Simulation summary

- RhHfSi (Pnma, No. 62): DFT-PBEsol magnetization M 0.00 μB per atom
- BaGeSiF (P4/nmm): r2SCAN+rVV10 magnetization M 0.00 μB per atom
- Cu<sub>2</sub>Ca<sub>4</sub>P<sub>3</sub>I (P-3m1, No. 164): DFT-r2SCAN magnetization M 0.00 μB per atom
- IrRhO<sub>4</sub> (P2<sub>1</sub>/c, No. 14): DFT-r2SCAN magnetization M 0.00 μB per atom